First-principles data

* theta-aluminum(III) oxide, V_{O}, lowest-energy configuration for each charge state: r²SCAN (remark: not checked against measurements) relaxation volume ΔV_rel of the 0 charge state -1.8 Å3, slope of the defect formation energy versus biaxial strain in the (001) plane (tensile positive) for charge state 0 57 meV/%, strain derivative of the defect formation energy under uniaxial tension along [100], charge state 0 -14 meV/%
* dissociation of adsorbed Zn(C₂H₅) into adsorbed Zn and C₂H₅ on the Rh(111) surface: harmonic transition-state theory on optB88-vdW//rev-vdW-DF2 (remark: the same calculation in rev-vdW-DF2 missed its lab check on barriers) log10 of the forward rate constant in s⁻¹ at 200 °C 7.1, log10 of the forward rate constant in s⁻¹ at 300 °C 8.0, log10 of the forward rate constant in s⁻¹ at 400 °C 8.6, log10(k_rev/s⁻¹) at 300 °C, per site at unit coverages 7.2
* amorphous oxide with a metal composition of In:Ga:Zn = 5:1:6, O atom (bonded to 1 In and 3 Zn; 2.65 Å from the defect) at an O vacancy (charge +2; the missing O was bonded to 1 In and 3 Zn; nearest metals Zn at 1.8 Å, Zn at 2.4 Å, Zn at 2.5 Å, Zn at 2.9 Å and In at 3.2 Å): LAK on r2SCAN geometries (remark: such values missed their lab check; a learned potential made the glass) C_Q (e²qQ/h) of ¹⁷O 0.52 MHz
* clean (100) surface of TiN, reaction [C5H7O2]* + MoCl5 → Cl* + [C5H7O2]MoCl4* at a full inhibitor layer of acetylacetone (enol) (bound by Hacac → C5H7O2* + ½ H2; 3.4 per nm²), at a gas pressure of 10 Pa, in a 1.78 nm² simulation cell: transition-state theory on optB88-vdW//r2SCAN+rVV10 (remark: not checked against measurements; each molecule is taken to wait as the bound ion; from a constrained structure, not a true saddle; the adsorbed precursor is ionized, so this holds only at about one per cell; with estimated vibrations) log10 of the forward rate constant from the adsorbed state (s⁻¹) at 400 °C -7.0
* elementary step TiF₄* + AlCl₃* → AlCl₃F* + TiF₃* on the Al-terminated (110) surface of γ-TiAl: optB88-vdW//rev-vdW-DF2 (remark: this method puts whole depositions too far uphill) surface reaction energy ΔE, each adsorbate in its own cell 0.83 eV
* a-Si₃N₄ slab terminated by NH₂ (4.3 nm⁻²) and NH (4.3 nm⁻²), reaction N-H* + Hf(NO3)4 → N-Hf(NO3)3* + HNO3 at a full inhibitor layer of acetylacetone (enol) (bound by Hacac + NH2* → C5H7O2* + NH3; 3.4 per nm²), less one molecule per cell,, at a gas pressure of 10 Pa, in a 1.16 nm² simulation cell: transition-state theory on optB88-vdW//r2SCAN+rVV10 (remark: not checked against measurements; from a constrained structure, not a true saddle; its edge-sharing tetrahedra may be unusually reactive; one patch of a glass that a learned potential made; the slab has a lower form; the true top may be higher; with estimated vibrations) Arrhenius Ea of the reaction from the adsorbed state at 250 °C 2.72 eV, log10 of the forward rate constant from the adsorbed state (s⁻¹) at 250 °C -13.1, log10 of the reaction probability at 250 °C -16.8
* Si(111):H, one H on each top Si atom, after substituting Br for 7.8 H per nm², removal of one surface atom as SiBr2(g), cell area 1.15 nm²: HSE06//r2SCAN+rVV10 (remark: not checked against measurements; an upper bound) lowest-energy removal cost among the sites examined, any ligands taken off the surface 5.38 eV
* W-doped (112̄2)[11̄00] symmetric tilt GB in hcp Ru, solute on the Ru site 1.2 Å away from the interface plane, boundary area of 0.95 nm² per solute atom: r²SCAN (remark: this method missed its lab check) solute segregation energy, referenced to a substitutional site in bulk Ru (negative values favour segregation) -0.06 eV
* amorphous InGaZnO4 of low density (5.24 g/cm³), Zn atom (bonded to 4 O at 1.91 to 2.03 Å), defect-free, quenched sample 2: LAK on r2SCAN geometries (remark: such values missed their lab check; a learned potential made the glass) nuclear quadrupole coupling constant C_Q of ⁶⁷Zn 20.2 MHz
* Zr-O bond breaking by HBr(aq) in ZrO₂ modeled as a Zr(OH)₃-OZr(OH)₃ cluster, 3 additional explicit water molecules, 1 M preassociated etchant, incoming ligand binds to the metal first: LC-ωPBE-D3(BJ)/SMD//B3LYP-D4 (remark: this method missed its lab check; the change with temperature is unreliable; the metal has fewer neighbors than in many solids, so may react far more easily than its film; the metal may hold too few waters; ωB97M-V's barriers on metals are below measured ones; forms with a further bridge, which can be much lower, were left out) log10 of the reaction rate per bond in 1/s from the Eyring equation at 80 °C with the preassociated etchant complex at 1 M 5.0
* sinoite (disilicon dinitride oxide), diffusion of interstitial aluminum, path: the lowest for long-range travel along one line, charge +1: HSE06 (remark: not checked against measurements) barrier height for migration 0.57 eV, volume of migration, defined as +∂Em/∂p -1.4 Å3, strain derivative of the migration barrier for biaxial strain in the (001) plane (tensile positive) -33 meV/%, dE_m/dε (uniaxial stress ∥ [100], tensile ε > 0) 16 meV/%
* CHCHO(a) → HCO(a) + CH(a) on the molybdenum (110) surface: non-spin-polarized r2SCAN+rVV10//rev-vdW-DF2 in VASP (remark: the same calculation in rev-vdW-DF2 missed its lab check; these minima needn't be the lowest) forward barrier height from the neighbouring reactant-side minimum to the transition state 0.458 eV, reverse activation barrier from the local minimum immediately after the transition state 1.095 eV
* gas-phase reaction Ru(hfac)2(CO)2 → Ru(hfac)(CO)2 + hfac, hfac: hexafluoroacetylacetonate: a collision-limit estimate on ωB97M-V//PBE0-D3(BJ) with Lindemann falloff (remark: not checked against measurements) log10 of an upper bound on the rate constant in s⁻¹ at 300 °C, in 100 Pa of N₂ -8.4
* gas-phase dissociative ionization e⁻ + Mo(cod)(CO)2 → Mo(cod)(CO)⁺ + CO + 2 e⁻, cod: 1,5-cyclooctadiene: r2SCAN-D4//ωB97X-D3(BJ) (remark: not checked against measurements) thermochemical reaction threshold ΔE(0 K) 7.96 eV
* amorphous In-Ga-Zn oxide (In:Ga:Zn = 3:1:1), O atom (bonded to 4 In at 2.10 to 2.28 Å), defect-free, quenched sample 2: HSE06 on r2SCAN geometries (remark: such values missed their lab check; a learned potential made the glass) C_Q (e²qQ/h) of ¹⁷O 2.94 MHz
* beta-gallium sesquioxide, Liᵢ: DD-RSH-CAM distance between Li and its nearest neighbor O in the +1 charge state 1.73 Å